DFT (PBE) predicts that a Zn dopant on a Si site (Zn_Si) in MnP-type PdSi (space group Pnma, #62) (substitution level 1/16) has a mean density of states in a window of roughly ±0.4 eV centred on E_F of 0.265 states/eV per atom.

DFT (PBEsol) gives Cd5ZnP2BiAs (space group Amm2, #38) a mean density of states in a window of roughly ±0.4 eV centred on E_F of 0.128 states/eV per atom.

DFT (PBEsol) gives a neutral interstitial H atom (H_i) in BaSrNb2O6 (space group P4/mmm, #123) (simulation box of 30 atoms) a mean density of states in a window of roughly ±0.4 eV centred on E_F of 0.236 states/eV per atom.

DFT (r2SCAN) predicts that a neutral Nb-on-Hf antisite (Nb_Hf) (site 2 of 2) in Hf3Nb2CN4 (space group R-3m, #166) (simulation box of 40 atoms) has a mean density of states in a window of roughly ±0.4 eV centred on E_F of 0.326 states/eV per atom.

DFT (PBEsol) predicts that a neutral Ge-on-Sn antisite (Ge_Sn) (site 2 of 2) in SnGe2 (space group P3m1, #156) (simulation box of 24 atoms) has a mean density of states in a window of roughly ±0.4 eV centred on E_F of 0.092 states/eV per atom.

DFT-LDA gives a neutral Mo-on-As antisite (Mo_As) in MoGaAs (space group Fmm2, #42) (27-atom supercell at +0.8% (110) epitaxial strain) a mean density of states in a window of roughly ±0.4 eV centred on E_F of 0.419 states/eV per atom.

DFT (PBE) predicts that IrRh2Al3 (space group P-3m1, #164) has a mean density of states in a window of roughly ±0.4 eV centred on E_F of 0.302 states/eV per atom, a G_Hill of 98.76 GPa, an isotropic Young's modulus in the Voigt–Reuss–Hill (VRH) scheme of 255.8 GPa, a highest Γ-point phonon frequency of the simulation cell of 319.5 cm⁻¹, a direction-averaged Drude plasma frequency of 4.689 eV and a bare in-plane plasma frequency ω_p,ab of 4.715 eV.

DFT (PBE) predicts that neutral interstitial Zr (Zr_i) in Zr3CN (space group R32, #155) (simulation box of 30 atoms) has a mean density of states in a window of roughly ±0.4 eV centred on E_F of 0.536 states/eV per atom.

DFT (r2SCAN) predicts that In substituting for Sn (site 2 of 2) in Sn2SiGe3 (space group P3m1) (12.5% In) has a mean density of states in a window of roughly ±0.4 eV centred on E_F of 0.116 states/eV per atom.

WC predicts that Zr2CN (space group P4/mmm, #123) has a mean density of states in a window of roughly ±0.4 eV centred on E_F of 0.254 states/eV per atom.

DFT (r2SCAN) predicts that a Sn dopant on a Pb site (Sn_Pb) in Ag5Pb2O6 (space group P-31m, #162) (substitution level 1/4) has a mean density of states in a window of roughly ±0.4 eV centred on E_F of 0.113 states/eV per atom.

DFT-LDA gives a neutral C-on-Ge antisite (3-fold site) in SnSi4C3Ge2 (space group Cm) (30-atom cell) a mean density of states in a window of roughly ±0.4 eV centred on E_F of 0.119 states/eV per atom.

PW91 gives Co substituting for Ni (site 1 of 2) in TiPtNi2Si4 (space group Pm) (1 in 8) a mean density of states in a window of roughly ±0.4 eV centred on E_F of 0.567 states/eV per atom.

DFT (r2SCAN) gives LaPd2Sb2 (space group P4/nmm) a mean density of states in a window of roughly ±0.4 eV centred on E_F of 0.358 states/eV per atom.

DFT (PBEsol) gives an As dopant on a Si site (As_Si) in Mn4Si3Ge (space group R3, #146) (16.7% As-doped) a mean density of states in a window of roughly ±0.4 eV centred on E_F of 0.800 states/eV per atom, a net μ_spin per cell of 6.901 μB and a max. atomic spin moment m_s of 1.155 μB.

DFT (PBE) gives Ge2SiC (space group P3m1) a mean density of states in a window of roughly ±0.4 eV centred on E_F of 0.151 states/eV per atom.

DFT (PBE) predicts that TaMoS4 (space group P-6m2, #187) has a mean density of states in a window of roughly ±0.4 eV centred on E_F of 0.331 states/eV per atom.

DFT (PBE) predicts that Ag6InGa (space group P4/mmm, #123) has a mean density of states in a window of roughly ±0.4 eV centred on E_F of 0.295 states/eV per atom.

DFT-LDA predicts that alpha-MoSi2 has a mean density of states in a window of roughly ±0.4 eV centred on E_F of 0.122 states/eV per atom.

DFT (PBEsol) predicts that a neutral Fe vacancy (V_Fe) in MnFeNi (space group P3m1, #156) (simulation box of 27 atoms) has a mean density of states in a window of roughly ±0.4 eV centred on E_F of 1.467 states/eV per atom, a near-E_F spin polarization of 0.59 % and a max. atomic spin moment m_s of 0.462 μB.

DFT (PBE) gives a P dopant on a C site (P_C) in CSi7 (space group P-4m2, #115) (substitution level 1/4) a mean density of states in a window of roughly ±0.4 eV centred on E_F of 0.107 states/eV per atom.

PBE+D3(BJ) predicts that a neutral Hf vacancy (V_Hf) in HfNbS4 (space group P-3m1, #164) (simulation box of 24 atoms) has a mean density of states in a window of roughly ±0.4 eV centred on E_F of 0.646 states/eV per atom.

LAK gives a neutral Ir vacancy (V_Ir) in RuIr2Si6 (space group P-3m1, #164) (simulation box of 36 atoms) a mean density of states in a window of roughly ±0.4 eV centred on E_F of 0.309 states/eV per atom.

rVV10 gives AuSb2GaTe5 (space group P3m1, #156) a mean density of states in a window of roughly ±0.4 eV centred on E_F of 0.438 states/eV per atom.